First-principles data

compound; method; result
R-3m SnSb2Te4(0001) on I-42d CuGaS2(110); r2SCAN+rVV10 with HSE06 band edges; "barrier height for holes going from SnSb₂Te₄ to CuGaS₂ 0.470 eV; barrier height for electrons going from CuGaS₂ to SnSb₂Te₄ -1.50 eV"
Fm3̄m potassium chloride (110) covered by I4̄2d zinc tin phosphide (110); r2SCAN+rVV10 with HSE06 band edges; "barrier height for holes going from ZnSnP₂ to KCl 2.94 eV; barrier height for electrons going from KCl to ZnSnP₂ -1.93 eV"
I4̄2d copper gallium sulfide (110) covered by Cmcm yttrium borate (100); r2SCAN+rVV10 with HSE06 band edges; "barrier height for holes going from YBO₃ to CuGaS₂ -3.15 eV; barrier height for electrons going from CuGaS₂ to YBO₃ 1.79 eV"
P6₃mc zinc oxide (101̄0) covered by Pmn2₁ copper cadmium germanium sulfide (110); r2SCAN+rVV10 with HSE06 band edges; "barrier height for holes going from Cu₂CdGeS₄ to ZnO 1.27 eV; barrier height for electrons going from ZnO to Cu₂CdGeS₄ 0.444 eV"
P3121 BaZnO2(10-10) on F-43m BAs(111)B; r2SCAN+rVV10 with HSE06 band edges; "barrier height for holes going from BaZnO₂ to BAs -3.19 eV; barrier height for electrons going from BAs to BaZnO₂ -0.967 eV"
I4̄2d copper gallium sulfide (110) covered by P4̄m2 AlInAs₂ (100) [zincblende (110)]; r2SCAN+rVV10 with HSE06 band edges; "barrier height for holes going from AlInAs₂ to CuGaS₂ -0.438 eV; barrier height for electrons going from CuGaS₂ to AlInAs₂ -1.22 eV"
R3m KBrO3(11-20) on P42/mnm TiO2(100); r2SCAN+rVV10 with HSE06 band edges; "barrier height for holes going from KBrO₃ to TiO₂ -0.832 eV; barrier height for electrons going from TiO₂ to KBrO₃ 0.577 eV"
P63mc AlN(10-10) on Pca21 ZrO2(100); r2SCAN+rVV10 with HSE06 band edges; "barrier height for holes going from AlN to ZrO₂ 1.64 eV; barrier height for electrons going from ZrO₂ to AlN 1.78 eV"
F4̄3m gallium arsenide (110) covered by Cc copper germanium selenide (010); r2SCAN+rVV10 with HSE06 band edges; "barrier height for holes going from Cu₂GeSe₃ to GaAs 0.245 eV; barrier height for electrons going from GaAs to Cu₂GeSe₃ -0.577 eV"
Fddd silver sulfate (001) covered by P6₃mc zinc oxide (112̄0); r2SCAN+rVV10 with HSE06 band edges; "barrier height for holes going from ZnO to Ag₂SO₄ 0.217 eV; barrier height for electrons going from Ag₂SO₄ to ZnO -0.424 eV"
Cm InGa₃N₄ (010) [wurtzite (11-20)] covered by Cmc2₁ Bi₂GeO₅ (100); r2SCAN+rVV10 with HSE06 band edges; "barrier height for holes going from Bi₂GeO₅ to InGa₃N₄ -1.12 eV; barrier height for electrons going from InGa₃N₄ to Bi₂GeO₅ 0.223 eV"
C2/m gallium oxide (100) covered by P1̄ Nb₂Se₉ (010); r2SCAN+rVV10 with HSE06 band edges; "barrier height for holes going from Nb₂Se₉ to Ga₂O₃ 1.84 eV; barrier height for electrons going from Ga₂O₃ to Nb₂Se₉ -0.835 eV"
I4̄2m copper zinc germanium sulfide (110) covered by F4̄3m cadmium selenide (110); r2SCAN+rVV10 with HSE06 band edges; "barrier height for holes going from CdSe to Cu₂ZnGeS₄ -0.0568 eV; barrier height for electrons going from Cu₂ZnGeS₄ to CdSe -0.328 eV"
Pnma strontium stannate (010) covered by P4̄m2 Ga₂AsP (001) [zincblende (100)], fit 3; r2SCAN+rVV10 with HSE06 band edges; "barrier height for holes going from Ga₂AsP to SrSnO₃ 1.62 eV; barrier height for electrons going from SrSnO₃ to Ga₂AsP -0.194 eV"
F4̄3m indium phosphide (100) covered by P3̄m1 barium magnesium niobate (101̄2), fit 2; r2SCAN+rVV10 with HSE06 band edges; "barrier height for holes going from Ba₃MgNb₂O₉ to InP -3.05 eV; barrier height for electrons going from InP to Ba₃MgNb₂O₉ -0.177 eV"
Fm-3m NaF(100) on Pnnm RuSb2(101); r2SCAN+rVV10 with HSE06 band edges; "barrier height for holes going from NaF to RuSb₂ -4.38 eV; barrier height for electrons going from RuSb₂ to NaF 3.94 eV"